First-principles data

crystal & symmetry & system & functional & remark & ¹¹⁹Sn isotropic hyperfine parameter [MHz] & A_dip(¹¹⁹Sn) (A∥ = A_iso + 2A_dip) [MHz] \\
\hline
rutile SnO2 & P42/mnm & Ca on Sn's site, charge +1, spin 3/2, about Cs symmetry, nucleus: Sn with 6 O at 1.98 to 2.13 Å, 2.13 Å from the atom with the most spin & HSE06 hybrid DFT & the ground state is unsure; the isotropic part lacks core polarization & 40.7 & 1.40 \\